crystal	symmetry	case	theory	remark	result
rock-salt AgBr	Fm-3m	electron carriers	r2SCAN + SOC	-	Seebeck coefficient at 600 K and a carrier concentration of 1e+18 cm⁻³ -388 μV K⁻¹; Seebeck coefficient at 600 K and a carrier concentration of 1e+19 cm⁻³ -199 μV K⁻¹; Seebeck coefficient at 600 K and a carrier concentration of 1e+20 cm⁻³ -63 μV K⁻¹
AgInF4	P21/c	-	r2SCAN + SOC	The undoped crystal's own electrons and holes change the coefficient by 10 μV/K or more up to 10¹⁸ per cm³ at 900 K, and the second set's often at heavier doping and lower temperature too. Those values hang on the gap, and on giving electrons and holes the same relaxation time. r2SCAN usually makes a gap too narrow. HSE06 gives these bands a gap of 2.61 eV; The holes are so heavy that they may hop rather than move in bands, which the calculation assumes	carrier concentration n = p in the undoped material at 900 K 1.7e+17 cm^-3
LaPdSb2	P4/nmm	-	PBEsol + SOC	-	unscreened plasma frequency 3.5 eV; ⟨v_F²⟩^(1/2) 0.39 ×10⁶ m/s; ħω_ln 4.9 meV; Allen–Dynes root-mean-square phonon frequency ω2 8.1 meV; λ⟨ω²⟩ 98 meV²; phonon energy at which the cumulative electron-phonon coupling λ(ω) reaches half its total 3.7 meV
BiI3	P-31m	-	r2SCAN + SOC	The undoped crystal's own electrons and holes change the coefficient by 10 μV/K or more up to 10¹⁸ per cm³ at 900 K, and the second set's often at heavier doping and lower temperature too. Those values hang on the gap, and on giving electrons and holes the same relaxation time. r2SCAN usually makes a gap too narrow. HSE06 gives these bands a gap of 1.53 eV	intrinsic σ/τ at 900 K 0.0029 ×10¹⁸ per Ω m s
Sr3VN3	Cmcm	-	r²SCAN	-	rms displacement of Sr along the a axis at 298 K 0.096 angstrom; rms displacement of Sr along the b axis at 298 K 0.091 angstrom; u_rms of Sr along c at 298 K 0.084 angstrom; rms displacement of V along the a axis at 298 K 0.079 angstrom; rms displacement of V along the b axis at 298 K 0.069 angstrom; u_rms of V along c at 298 K 0.069 angstrom
Sr4Bi6O19	I23	-	r2SCAN + SOC	The undoped crystal's own electrons and holes change the coefficient by 10 μV/K or more up to 10¹⁹ per cm³ at 600 K and up to 10²⁰ at 900 K, and the second set's often at heavier doping and lower temperature too. Those values, of which some even have their sign reversed, hang on the gap, and on giving electrons and holes the same relaxation time. r2SCAN usually makes a gap too narrow. HSE06 gives these bands a gap of 1.57 eV; The holes are so heavy that they may hop rather than move in bands, which the calculation assumes	intrinsic σ/τ at 600 K 0.018 ×10¹⁸ per Ω m s; intrinsic σ/τ at 900 K 0.28 ×10¹⁸ per Ω m s
CrI3	R-3	-	r2SCAN+U+rVV10 and HSE06	-	ν of the strongest IR band 219 cm^-1; IIR of the strongest band 262 km/mol; sum of IR intensities 290 km/mol; highest polar LO phonon frequency 256 cm^-1
BaLa2MnS5	I4/mcm	at 300 K	r²SCAN	-	frequency at which the normalised accumulated lattice thermal conductivity reaches 50% 39 cm^-1; frequency at which the normalised accumulated lattice thermal conductivity reaches 90% 145 cm^-1
Cu2MgSiTe3S	Cm	-	HSE06 + SOC	-	intrinsic Seebeck coefficient at 900 K with DOS scattering -453 μV K⁻¹
HfSnO3	R-3	electron carriers	r2SCAN + SOC	-	Seebeck coefficient at 900 K and a carrier concentration of 1e+18 cm⁻³ -767 μV K⁻¹; Seebeck coefficient at 900 K and a carrier concentration of 1e+19 cm⁻³ -568 μV K⁻¹; Seebeck coefficient at 900 K and a carrier concentration of 1e+20 cm⁻³ -370 μV K⁻¹; Seebeck coefficient at 900 K and a carrier concentration of 1e+21 cm⁻³ -171 μV K⁻¹
brownmillerite Ca2FeGaO5	-	at 300 K	r2SCAN+U	-	frequency at which the normalised accumulated lattice thermal conductivity reaches 50% 60 cm^-1; frequency at which the normalised accumulated lattice thermal conductivity reaches 90% 263 cm^-1
LaP2	Cc	-	r2SCAN + SOC	The undoped crystal's own electrons and holes change the coefficient by 10 μV/K or more up to 10¹⁸ per cm³ at 600 K and up to 10¹⁹ at 900 K, and the second set's often at heavier doping and lower temperature too. Those values, of which some even have their sign reversed, hang on the gap, and on giving electrons and holes the same relaxation time. r2SCAN usually makes a gap too narrow. HSE06 gives these bands a gap of 1.02 eV	Seebeck coefficient along the most conductive principal axis at 600 K without doping -376 μV K⁻¹; Seebeck coefficient along the most conductive principal axis at 900 K without doping -368 μV K⁻¹; undoped Seebeck coefficient along the second-best conducting direction at 600 K -428 μV K⁻¹; undoped Seebeck coefficient along the second-best conducting direction at 900 K -373 μV K⁻¹; thermoelectric power of the undoped crystal along its least conducting principal axis at 600 K -274 μV K⁻¹; thermoelectric power of the undoped crystal along its least conducting principal axis at 900 K -327 μV K⁻¹
AgF2	Pbcn	at 300 K	r2SCAN+rVV10	-	force from third-order IFCs as % of that from second-order IFCs at classical thermal displacements 24; percent of heat-carrying phonon scattering due to four-phonon processes 12; percentage of lattice thermal conductivity from wave-like tunnelling 22
CaSnN2	R-3m	-	r²SCAN	-	highest phonon frequency ω_max 621 cm^-1; highest zone-centre LO frequency 621 cm^-1; mean vibrational frequency 331 cm^-1; first-moment Debye temperature 635 K; widest phononic band gap 0 cm^-1; zero-point energy 61.6 meV/atom
ordered Cd0.5Zn0.5O	Pmn2_1	holes in the valence band	HSE06 + SOC	-	peak τ-scaled power factor σS²/τ at 300 K 19 ×10¹⁰ W/(m K² s); peak τ-scaled power factor σS²/τ at 600 K 48 ×10¹⁰ W/(m K² s); peak τ-scaled power factor σS²/τ at 900 K 72 ×10¹⁰ W/(m K² s)
Pt5AgP	P4/mmm	-	PBEsol + SOC	-	bulk resistivity at room temperature 27.0 μΩ-cm